| Compound | System | Method | Remark | Result |
|---|---|---|---|---|
| Mo(CO)6/OH:4H-SiC(0001), with each top-layer Si bonded to a single OH | undissociated, 1.02 molecules/nm² | r²SCAN+rVV10 | an idealized termination | E_def(surface) 0.01 eV; molecular deformation energy on adsorption 0.02 eV; adsorbate-slab interaction energy, excluding deformation energies -0.44 eV; adsorption energy contribution from nonlocal vdW correlation -0.34 eV |
| organosilicate glass (SiCOH) with two methyl groups to three Si (modelled as Si27C18O45H54) | reaction Si-O + HF → Si-F + H-O of one molecule with one Si-O bond, at one 1.63 Å bond picked as typical, with the attacked Si bonded to 3 O and 1 C, and the leaving O to 2 Si at an angle of 145° to the bond | r²SCAN on r²SCAN+rVV10 geometries | the same calculation in r2SCAN+rVV10 missed its lab check on reaction energies; the glass is a bond-switching model | E(product) − E(empty glass) − E(free molecule) -0.22 eV |